Simulation summary

At the r2SCAN+rVV10 shifted to the HSE06 gap level, trigonal CsHgGa₂I₈ (P3̄) shows a refractive index at long wavelengths of 2.48, an electronic permittivity of 6.17, a refractive index at 589 nm of 2.68, a birefringence at long wavelengths of 0.566, a birefringence at 589 nm of 0.281 and an onset of direct absorption at 1 per μm of 0.72 eV.

At the DFT-r2SCAN level, Y2HfCo2 (Immm) shows a states at Fermi level with spin-orbit coupling of 0.81 per eV per atom and a cohesive energy with spin-orbit coupling of 4.76 eV/atom.

According to DFT-r2SCAN, cubic YCu₇O₁₂ (Im3̄) has a nearest neighbours (Cu–O) of 1.85 Å and a nearest neighbours (Y–O) of 2.54 Å.

At the DFT-r2SCAN level, Nb6VCr (I4/mmm) shows a volume of 16.9 Å³/atom.

According to DFT-r2SCAN, hexagonal BaZnSi (P6̄m2) has a shear modulus of 34.3 GPa, a Young's modulus of 83.0 GPa, a Poisson ratio of 0.21, a density of 4.78 g/cm³, a hydrostatic bulk modulus of 47.6 GPa and a universal anisotropy index of 0.15.

At the DFT-HSE06 level, Y3ScSe6 (R-3) shows a theoretical least direct gap of 2.98 eV, a theoretical band gap with spin-orbit coupling of 2.80 eV and a theoretical least direct gap with spin-orbit coupling of 2.85 eV.

According to DFT-r2SCAN, tetragonal Ca₂HfRh₄As₃ (P4̄m2) has a mean Bader basin volume (Ca) of 13.2 Å³, a mean Bader basin volume (Hf) of 14.8 Å³, a mean Bader basin volume (Rh) of 20.6 Å³ and a mean Bader basin volume (As) of 19.7 Å³.

At the r2SCAN+rVV10 level, C6H10Br4FeN2 (P21/m) shows a field gradient Vzz (N) of -4.83 ×10²¹ V/m², a field gradient's asymmetry (N) of 0.24, a quadrupole coupling size (N) of 2.39 MHz, a highest NQR line (N) of 1.94 MHz, a field gradient Vzz (Fe) of 4.42 ×10²¹ V/m² and a field gradient's asymmetry (Fe) of 0.09.